## amorphous InGaZnO4 of low density (4.75 g/cm³), O atom (bonded to 2 In and 2 Zn; 3.93 Å from the defect) at an O vacancy (charge +2; the missing O was bonded to 2 In and 1 Ga; nearest metals Ga at 2.1 Å, In at 2.3 Å, In at 3.2 Å, In at 3.2 Å and Zn at 4.0 Å)
HSE06 on r2SCAN geometries results
remark: such values missed their lab check; a learned potential made the glass; includes a lasting rearrangement of the glass
nuclear quadrupole coupling constant C_Q of ¹⁷O: 2.20 MHz

## H-covered InN(0001)-2×2 with N adatoms, reaction InCH3(g) → InCH3* (adsorption of a growth species), 1.30 nm² cell
r2SCAN+rVV10 results
remark: not checked against measurements; a bond of the slab itself opens
ΔE$_{ads}$ (negative when energetically favorable): -2.14 eV

## amorphous Si3N4 with 4.3 F and 4.3 NH per nm², etch step (*N)SiF3 + Cl(g) → *N• + SiClF3(g) (Cl• breaking the last Si-N back bond, from the Si side; once the site has reacted with 2 HF), initial first coordination shell of one Si: F at 1.57, 1.58, 1.58 Å and N at 1.67 Å, in-plane cell area 1.16 nm²
r2SCAN+rVV10 results
remark: not checked against measurements; its edge-sharing tetrahedra may be unusually reactive; one patch of a glass that a learned potential made; one site of one small amorphous model; the surface is metastable, as it has a lower form; without the halogen atom's spin-orbit coupling
overall reaction energy, separated reactants to separated products: 0.33 eV

## initially clean rutile GeO$_{2}$(110) with 1.9 adsorbed HF molecules per nm², removal of one surface atom as H2O(g), 1.07 nm² supercell
r2SCAN+rVV10 results
remark: not checked against measurements; an upper bound; sensitive to the slab's thickness
E$_{rem}$, lowest value among the sites found, any ligands sourced from the surface: 3.90 eV